Formula; Space group; System; Functional; Remark; ΔE_sub [eV]
LaRu2Ga2B; P4/mmm; Sn substituting for Ga, 1 in 8; optB88-vdW; doubtful: it includes the strain energy of another functional's geometry; 0.83
monoclinic KNbO3; Pm; As on the Nb site, 1/8 substitution; PET-OMat-S+D3(BJ) (machine-learned potential); -; 5.83
SnSe2; -; Cl on the Se site in a sheet, 1/24 substitution; PBEsol; -; -0.87
triclinic HgZn6Te7; P1; As on the Te site (site 1 of 7), 1/14 substitution; PBEsol; -; 0.87
trigonal HfPtS2Se2; P3m1; Te on the Se site (next to 3 Pt), 1/8 substitution; rVV10; -; 0.24
Sr2ZnSb2; Ibam; Sn substituting for Sb, 1 in 12; optB88-vdW; doubtful: it includes the strain energy of another functional's geometry; 1.21
cubic W6IrAl; Pm-3; Sn on the Al site, 1/4 substitution; LDA; doubtful: it includes the strain energy of another functional's geometry; 1.56
trigonal Nb2W2STe7; P3m1; Sb on the S site, 1/4 substitution; HSE06; doubtful: it includes the strain energy of another functional's geometry; 1.56
rhombohedral ordered HfGa0.5Al1.5; R-3m; Mn on the Hf site, 1/8 substitution; PET-OMat-S (machine-learned potential); -; 1.92
tetragonal Sc4CSn2; I4/mmm; N on the C site, 1/5 substitution; r2SCAN+SOC; doubtful: it includes the strain energy of another functional's geometry; -1.98
monoclinic ordered Sn0.5Ge2.5C; Cm; P on the C site (next to 4 Ge), 1/8 substitution; PBEsol; doubtful: it relaxed to a cell whose proportions differ from the given one's by over 8%; -1.62
orthorhombic La2Pd4ZnAl3; C222; Tl on the Al site (4-fold site), 1/9 substitution; MACE-MPA-0 (machine-learned potential); doubtful; 0.81
beta-Y2NCl3; -; I on the Cl site (site 2 of 3), 1/18 substitution; PET-OMAD-S (machine-learned potential); -; 1.37
Ga2AlB2P5; Cm; Ge substituting for Ga (site 2 of 2), 1 in 10; N12; doubtful: it includes the strain energy of another functional's geometry; 1.51
B2 PdAl; -; Ge on the Al site, 1/16 substitution; r2SCAN; -; 1.68
InGa4Te7; Pmn21; Si substituting for Ga (site 2 of 2), 1 in 8; LDA; -; 0.53